DFT results

Within r²SCAN, a substitutional molybdenum impurity at the magnesium site in MgZn3Se4 (P-43m) (an ordered alloy) is found to have a distance from the Mo atom to its nearest neighbour, Se (charge -1) of 2.64 Å and a displacement of the Mo atom from the lattice site (charge -1) of 0.09 Å.